DFT results

a-In-Ga-O (cation ratio In:Ga = 1:2), In atom (neighbours O at 2.12, 2.12, 2.13, 2.17, 2.39 and 2.47 Å; nearest metal Ga at 3.19 Å; 4.44 Å from the defect) at an O vacancy (charge +1; the missing O was bonded to 3 Ga; nearest metals Ga at 1.6 Å, Ga at 1.9 Å, Ga at 2.2 Å, In at 3.2 Å and Ga at 3.7 Å) | HSE06 on r2SCAN geometries (remark: not checked against measurements; a learned potential made the glass; this method's Ga and In couplings were 30 to 70% too small in two measured radicals; the isotropic part lacks core polarization; this form is never the stable one in HSE06) | ¹¹⁵In Fermi contact hyperfine coupling: 143 MHz | weakest principal hyperfine coupling to the indium-115 nucleus: 139 MHz | ¹¹⁵In A-tensor principal value (middle by absolute value): 139 MHz | largest-magnitude principal value of the ¹¹⁵In hyperfine tensor: 151 MHz
alpha-SnO in P4/nmm, point defect $\mathrm{Pd_{i}}$, with the pure elements as reservoirs | r2SCAN+rVV10 with HSE06 band edges (remark: an unsure finite-size correction; a lower state may be missing; not checked against measurements) | energy of defect formation with the Fermi level at the gap centre: 1.36 eV | favored charge state for the Fermi level at the gap center: 0.00 e
hydroxylated (101) surface of α-cristobalite SiO$_2$, 4.9 OH nm⁻², all single silanols, reaction O-AlEt2* → O-AlHEt* + CH2=CH2 (β-hydride elimination; following O-H* + AlEt3 → O-AlEt2* + C2H6; the grafted Al is bonded to one O and one OH of the surface), 1.63 nm² cell | ωB97M-V//r2SCAN+rVV10 with a CCSD(T) cluster correction (remark: not checked against measurements) | reaction energy ΔE$_r$ to the isolated products: 1.59 eV | reaction energy, final state = products on the surface before desorption: 1.46 eV | desorption energy of the volatile product: 0.13 eV
Cl adsorbed on clean GaAs(110), coverage 8.9 nm⁻², reaction HCl(g) → Cl(surface) + 1/2 H2(g), 1.35 nm² cell | HSE06//r2SCAN+rVV10 (remark: r2SCAN+rVV10 missed its lab check on metals; a rebuilt layer, which a real surface needn't reach) | mean energy change of the reaction on going from zero to this coverage: -0.61 eV
amorphous In-Zn oxide (In:Zn = 1:1), In atom (bonded to 6 O at 2.11 to 2.36 Å), defect-free, quenched sample 3 | DFT-r2SCAN (remark: such values missed their lab check, which had only other elements; a learned potential made the glass) | indium-115 quadrupolar coupling C_Q: 204 MHz | quadrupolar asymmetry parameter η$_Q$: 0.32
gaseous SiH3(SMe), name: (methanethiolato)silane | CCSD(T)//ωB97X-D3(BJ) (remark: not checked against measurements; the ion is at best metastable) | AEA to a weakly bound anionic complex of fragments: -0.04 eV | VDE of the anionic complex of weakly interacting fragments: 3.27 eV
hcp-Re (21-31) twin GB | PBEsol + Landauer transport (remark: the same calculation in r2SCAN missed its lab check) | specific resistance (resistance × area): 1.43 fΩ m² | ⟨R⟩, average electron reflection probability: 62.5 % | specific Landauer conductance (per unit area): 0.4382 ×10¹⁵ S/m²
amorphous oxide with a metal composition of In:Ga:Zn = 4:2:3, In atom (with a share of the trapped electrons; neighbours O at 2.11, 2.13, 2.21 and 2.25 Å; nearest metal Zn at 2.74 Å; 2.8 Å from the defect) at interstitial H (charge -1; as a hydroxyl; nearest metals Zn at 2.3 Å, Ga at 2.5 Å, Zn at 2.6 Å, In at 2.8 Å and Zn at 2.9 Å) | LAK ΔSCF on r2SCAN geometries (remark: not checked against measurements; a learned potential made the glass; it may ionize in a larger cell; metals trap two of the electrons, and in HSE06 such forms are almost never as stable as charge +1; includes a lasting rearrangement of the glass; without the cell's charged background, about 0.2 eV higher per unit of positive charge) | ΔE$_B$(In 3d) with respect to the pristine-film In average: -1.06 eV
Te_S in free-standing monolayer 1T-SnS$_2$ | r2SCAN+rVV10 (remark: not checked against measurements) | neutral formation energy referenced to solid Te and α-S: 0.80 eV
wurtzite Al0.67Sc0.33N with Ti on 2.08% of the cation sites and C on 2.08% of the anion sites, stress-free, one quasi-random Al31Sc16TiCN47 cell, single domain | DFT-HSE06 (remark: not checked against measurements) | e33 piezoelectric coefficient: 2.63 C/m² | e31 piezoelectric coefficient: -0.74 C/m² | e15 piezoelectric coefficient: -0.22 C/m² | substrate-clamped piezoelectric coefficient (e$_{31}$,f): -2.50 C/m²
a-TiO$_2$ with a surface OH coverage of 4.1 per nm², reaction O-H* + MoCl5 → O-MoCl4* + HCl at a full inhibitor layer of bis(dimethylamino)dimethylsilane (bound by SiMe2(NMe2)2 + H* → SiC4H12N* + C2H7N; 2.0 per nm²), less one molecule per cell,, 1.46 nm² cell, gas at 10 Pa | transition-state theory on r2SCAN+rVV10 (remark: not checked against measurements; one patch of a glass that a learned potential made; with estimated vibrations) | log10 of net reaction events per site per second at 250 °C, disregarding competing reactions: 2.9 | log10 of net reaction events per site per second at 400 °C, disregarding competing reactions: 3.0 | log10 of net reaction events per site per second at 550 °C, disregarding competing reactions: 2.4
sphalerite-type GaN with Er occupying 25% of the cation sublattice, stress-free, one quasi-random Ga36Er12N48 cell | r2SCAN+rVV10 | average Bader charge of Ga: 1.61 e | average Bader charge of Er: 1.90 e | average Bader charge of N: -1.68 e
bixbyite In$_2$O$_3$ in Ia-3, point defect $\mathrm{Cr_{In}}$, on the In site with 6 O neighbours at a mean 2.19 Å, net spin 2 μB at charge +1 and 3 μB at charge 0, in a metastable form at charge 0 | DD-r2SCAN (remark: the host also self-traps holes; such values missed their lab check) | emission FWHM at 0 K for hole capture in charge state 0: 0.50 eV
monoclinic As2Se3 in P21/c, Y on As's site, on the 4e site with 3 Se neighbours at a mean 2.42 Å, with the pure elements as reservoirs | r2SCAN+rVV10 with HSE06 band edges (remark: not converged with the cell's size; not checked against measurements) | energy of defect formation with the Fermi level at the gap centre: -3.95 eV | favored charge state for the Fermi level at the gap center: 0.00 e
gas-phase dissociative ionization e⁻ + Ru(C4H6)(CO)2 → Ru(CO)2 + 1,3-C4H6⁺ + 2 e⁻, ligand: butadiene | ωB97M-V//ωB97X-D3(BJ) (remark: not checked against measurements) | thermochemical threshold at 0 K: 11.44 eV
tetragonal (P42/nmc) Hf0.5Zr0.5O2 with Al on 12.5% of the cation sites and compensating vacancies on 3.12% of the O sites, clamped to the polar phase's (001) plane at 0% biaxial strain, in its own lowest orientation, one quasi-random Hf14Zr14Al4O62 cell | DFT-PBEsol (remark: not checked against measurements; the tetragonal cell is distorted, and is tetragonal only on average) | mean optical dielectric constant: 5.08
AlN, point defect $\mathrm{Be_{Al}}$ | r2SCAN with HSE06 band edges + a polaron self-interaction correction (remark: the host's gap may be too narrow; this method missed its lab check) | trap level E$_t$ − E$_v$ (−1/0): 1.28 eV | trap depth E$_c$ − E$_t$ (−1/0): 4.32 eV
F⁺ + Al + 2e⁻ channel in the electron ionization of gas-phase AlF | PBE0-D3(BJ)//ωB97X-D3(BJ) (remark: not checked against measurements) | thermochemical threshold at 0 K: 24.13 eV
NH(ads) on CoSi$_2$(111) with Si termination | rev-vdW-DF2 | nearest-neighbour N_ads–Si_surf distance: 1.89 Å | nearest-neighbour N_ads–Co_surf distance: 2.00 Å | intramolecular N–H bond length of the adsorbed species: 1.03 Å
a-In-Ga-O (cation ratio In:Ga = 3:1), O atom (neighbours Ga at 1.82 Å (which has 4 O), In at 2.05 Å (5 O), In at 2.22 Å (7 O); 2.52 Å from the defect) at an O vacancy holding two H (charge 0; as two H on metals; the missing O was bonded to 1 In and 2 Ga; nearest metals Ga at 1.8 Å, In at 2.2 Å, Ga at 2.5 Å, Ga at 2.9 Å and Ga at 3.5 Å) | DFT-r2SCAN (remark: not checked against measurements; a learned potential made the glass; with the core hole its sign may differ) | O 1s binding energy shift in the initial-state approximation, relative to the O mean in the pristine film: -0.34 eV | initial-state O 1s core-level binding energy shift relative to the same atom in the defect-free structure: -0.80 eV
ferroelectric orthorhombic HfO$_2$, point defect $\mathrm{V_{O}}$, charge +1, spin 1/2, on the O site with 3 Hf at a mean 2.10 Å, about C1 symmetry, nucleus: Hf with 7 O at 2.04 to 2.26 Å, 6.47 Å from the atom with the most spin | DFT-HSE06 (remark: hardly checked against measurements for such a metal; the electron may be partly the host's own; the orbital term is left out, and may be large; the isotropic part lacks core polarization) | A$_{iso}$(¹⁷⁷Hf): 15.3 MHz | axial hyperfine constant b of hafnium-177 with A∥ = a + 2b: 0.49 MHz
SiH3OCH(CH2N(CH3)2)(CH3) adsorbed on Ni(111) | detailed balance with unit sticking on optB88-vdW//rev-vdW-DF2 (remark: the same calculation in rev-vdW-DF2 missed its lab check on binding energies) | log₁₀ of the desorption rate coefficient in s⁻¹ at 200 °C: 6.8 | log₁₀ of the desorption rate coefficient in s⁻¹ at 300 °C: 8.5 | log₁₀ of the desorption rate coefficient in s⁻¹ at 400 °C: 9.7
gas-phase dissociative electron attachment e⁻ + AlCpH → AlH⁻ + Cp | r2SCAN-D4//ωB97X-D3(BJ) (remark: not checked against measurements) | thermochemical threshold at 0 K: 1.96 eV
a-InGaZnO$_4$ with a surface OH coverage of 6.9 per nm², reaction Ru(tmm)(CO)3 → Ru(tmm)(CO)2* + CO (Ru(tmm)(CO)3 = tricarbonyl(trimethylenemethane)ruthenium) at a full inhibitor layer of butanethiol (bound by BuSH + OH* → C4H9S* + H2O; 5.2 per nm²), 1.16 nm² cell | r2SCAN+rVV10 (remark: not checked against measurements; from a constrained structure, not a true saddle; one patch of a glass that a learned potential made; the slab has a lower form) | transition-state energy relative to the separated reactants: 5.37 eV | energy barrier with respect to the adsorbed state: 5.92 eV | shift of the transition-state energy by the inhibitor, inhibited less uninhibited surface, each at its best site: 4.70 eV
MgZn2-type YRe$_2$, r2SCAN structure | LAK | average carrier speed at the Fermi level: 4.70 ×10⁵ m/s
gas-phase reaction ScCl2(NEt2) → ScCl2 + NEt2 | a collision-limit estimate on r2SCAN-D4//PBE0-D3(BJ) (remark: not checked against measurements) | log10(k∞,max/s⁻¹) at 200 °C: -20.0 | log10(k∞,max/s⁻¹) at 300 °C: -13.1 | log10(k∞,max/s⁻¹) at 400 °C: -8.3
ordered Hf$_{0.5}$Zr$_{0.5}$O$_2$ in Pc, point defect $\mathrm{Cu_{Hf}}$, net spin 3 μB at charge +2 and 4 μB at charge +1, in a metastable form at charge +2 | HISS (remark: the same atoms are lower as another defect; may be a broken-symmetry spin state; one charge is never the lowest (negative U); the spin is unsure; the host itself traps this carrier about as well; this method missed its lab check) | trap level E$_t$ − E$_v$ (+1/+2): 0.87 eV | trap depth E$_c$ − E$_t$ (+1/+2): 5.63 eV
one Ag atom on free-standing pristine monolayer 1H-MoS2, at 6% biaxial tension | RPBE on r2SCAN+rVV10 geometries (remark: the same calculation in r2SCAN+rVV10 missed its lab check) | depth of the deepest binding site below the free-atom energy (positive if bound): 0.35 eV | transition-state energy for penetration relative to the free atom: 2.30 eV
CHCHCHCHCCH* → CHCCHCHCCH* + H* on Mo(111) | RPBE//rev-vdW-DF2 (remark: not checked against measurements) | reaction energy E$_{rxn}$, non-interacting separate adsorbates: -0.81 eV
first transition state in the aqueous cleavage of the Si-Si bond of Si(OH)3-SiH2BH3⁻ (a cluster model of boron-doped silicon) by F⁻, 3 further explicit waters, etchant at 1 mol/L, associative path; at this point: Si-F forms | ωB97M-V/SMD//B3LYP-D4 (remark: continuum solvation is poor at so high a charge) | WBI(Si–Si_leaving): 0.90 | intrinsic atomic orbital partial charge on the central silicon atom: 1.49 e | leaving-silicon IAO charge: 0.24 e | bond order (Wiberg) of the nascent Si–F bond: 0.20
bare Ru(0001) slab, reaction Hf(MeCp)2Me(OMe) → Hf(MeCp)2(OMe)* + Me* (Hf(MeCp)2Me(OMe) = methoxo(methyl)bis(methylcyclopentadienyl)hafnium) at a full inhibitor layer of trimethoxy(propyl)silane (bound by Si(nPr)(OMe)3 → SiC6H15O3* + ½ H2; 1.9 per nm²), 1.57 nm² cell | optB88-vdW//r2SCAN+rVV10 (remark: not checked against measurements; an unconfirmed saddle) | transition-state energy relative to the separated reactants: 1.27 eV | energy barrier with respect to the adsorbed state: 2.27 eV | shift of the transition-state energy by the inhibitor, inhibited less uninhibited surface, each at its best site: 2.58 eV
amorphous Al2O3 with 7.2 OH per nm², reaction [CH3S]* + MoCl5 → Cl* + [CH3S]MoCl4 at a full inhibitor layer of methanethiol (bound by MeSH + OH* → CH3S* + H2O; 4.5 per nm²), less one molecule per cell,, 1.11 nm² cell | optB88-vdW//r2SCAN+rVV10 (remark: not checked against measurements; an unconfirmed saddle; one patch of a glass that a learned potential made; the slab has a lower form) | transition-state energy relative to the separated reactants: -1.38 eV | energy barrier with respect to the adsorbed state: 0.37 eV